First-principles data

r2SCAN+D3(BJ)-ATM run on Fr₂ZnTe₂ in C2/c, I_Te center, 1 out of 12 (remark: doubtful) finished: substitution energy = 0.55 eV
DFT-r2SCAN run on La2AgCu3Al4 in P-4m2, Pt substituting for Ag, 1 in 4 finished: substitution energy = -2.04 eV
PET-OMat-S (machine-learned potential) run on Sc2PdCuAl4 in Amm2, Zr substituting for Sc (next to 10 Al and 3 Cu), 1 in 8 finished: substitution energy = 0.09 eV
optB88-vdW run on hexagonal Fe₃Sn, In_Fe center, 1 out of 18 (remark: doubtful: it includes the strain energy of another functional's geometry) finished: substitution energy = 1.63 eV